Simulation summary

r2SCAN ΔSCF on r2SCAN+rVV10 geometries gives a surface Ga atom (bonded to 3 N, and to Co of the adsorbate; 0.1 Å above the adsorbate-free surface's top heavy atom) beside intact adsorbed CoCp(CO)2 on bare GaN(10-10) (coverage 1.01 per nm²) (remark: its lab check passed, but had no case like this) a Ga 2p3/2 binding energy shift relative to the substrate peak of 0.46 eV, an initial-state contribution to the substrate-referenced gallium 2p3/2 binding-energy shift of 0.64 eV and a final-state term of ΔEB(Ga 2p3/2) relative to the substrate peak of -0.18 eV.